Zn4HgS2Te3 (Cm, No. 8), -1.5% biaxial strain in the (001) plane / HSE06 / computed E_gap: 1.48 eV